First-principles data

According to rev-vdW-DF2, the SiH<sub>3</sub>Cl adsorbate on a C54-type TiSi<sub>2</sub>(111) slab with Si termination and 3.7 preadsorbed N(CH<sub>3</sub>)<sub>2</sub> per nm² (simulation cell of 1.36 nm² in the surface plane) (remark: an adsorbed state may be short-lived; it may split as it lands) has a Si-H bond length of the adsorbed species of 1.49 Å and a Si-Cl bond length of the adsorbed species of 2.08 Å.